formula & symmetry & system & method & theoretical bandgap energy [eV] \\
\hline
NiAgCu2Al6 & Cm & (010) surface, 4.1 Å film & HSE & 0.00 \\